Simulation summary

Task: estimate the transition-state theory on ωB97M-V//r2SCAN+rVV10 result for the reaction [C4H9S]* + HfCp2Me2 → Me* + [C4H9S]Hf(C5H5)2Me (HfCp2Me2 = bis(cyclopentadienyl)dimethylhafnium) at a full inhibitor layer of butanethiol (bound by BuSH + OH* → C4H9S* + H2O; 3.3 per nm²), less one molecule per cell, on amorphous HfO$_{2}$ with 6.7 OH per 100 Å² of surface (1.19 nm² cell, gas at 10 Pa) (remark: not checked against measurements; an unconfirmed saddle; one patch of a glass that a learned potential made; with estimated vibrations).
Answer: lg(r$_{net}$ / s⁻¹) per site, competing pathways excluded, T = 150 °C -14.0, lg(r$_{net}$ / s⁻¹) per site, competing pathways excluded, T = 250 °C -10.4 and lg(r$_{net}$ / s⁻¹) per site, competing pathways excluded, T = 350 °C -8.0

Task: estimate the transition-state theory on rev-vdW-DF2//r2SCAN+rVV10 result for the reaction [C2H3O2]* + Hf(OiPr)4 → OiPr* + [C2H3O2]Hf(OiPr)3 (Hf(OiPr)4 = tetraisopropoxohafnium) at a full inhibitor layer of acetic acid (bound by AcOH + OH* → C2H3O2* + H2O; 3.4 per nm²) on amorphous SiO2 with 4.1 OH per nm² (1.45 nm² cell, gas at 10 Pa) (remark: not checked against measurements; an unconfirmed saddle; one patch of a glass that a learned potential made; the slab has a lower form; with estimated vibrations).
Answer: lg(r$_{net}$ / s⁻¹) per site, competing pathways excluded, T = 150 °C -0.9, lg(r$_{net}$ / s⁻¹) per site, competing pathways excluded, T = 250 °C -1.9 and lg(r$_{net}$ / s⁻¹) per site, competing pathways excluded, T = 350 °C -2.6

Q: What does transition-state theory on ωB97M-V//r2SCAN+rVV10 give for the reaction CoCp(CO)2 → Co(CO)2* + C5H5* (CoCp(CO)2 = dicarbonyl(cyclopentadienyl)cobalt) on amorphous Al$_{2}$O$_{3}$ with 7.2 OH per 100 Å² of surface (1.11 nm² cell, gas at 10 Pa) (remark: r2SCAN+rVV10 missed its lab check on sticking probabilities; a higher saddle may lie on the way; includes a surface proton's move; one patch of a glass that a learned potential made; other bonds change too; the product can fall back, so it assumes a further step that takes 1 s; the product is barely a minimum; the saddle covers only part of the step; the slab has a lower form; with estimated vibrations)?
A: The lg(r$_{net}$ / s⁻¹) per site, competing pathways excluded, T = 150 °C is -27.2, the lg(r$_{net}$ / s⁻¹) per site, competing pathways excluded, T = 250 °C is -24.8, the lg(r$_{net}$ / s⁻¹) per site, competing pathways excluded, T = 350 °C is -23.1 and the lg(r$_{net}$ / s⁻¹) per site, competing pathways excluded, T = 450 °C is -21.8.

Q: What does transition-state theory on r2SCAN+rVV10 give for the reaction Ta(NMe2)5 → Ta(NMe2)4* + NMe2* (Ta(NMe2)5 = pentakis(dimethylamido)tantalum) at a full inhibitor layer of acetylacetone (enol) (bound by Hacac → C5H7O2* + ½ H2; 2.7 per nm²), less one molecule per cell, on clean W(110) (1.48 nm² cell, gas at 10 Pa) (remark: not checked against measurements; a product has no bond to the surface, and might desorb; the product can fall back, so it assumes a further step that takes 1 s; with estimated vibrations)?
A: The lg(r$_{net}$ / s⁻¹) per site, competing pathways excluded, T = 150 °C is -9.4, the lg(r$_{net}$ / s⁻¹) per site, competing pathways excluded, T = 250 °C is -9.2 and the lg(r$_{net}$ / s⁻¹) per site, competing pathways excluded, T = 350 °C is -10.4.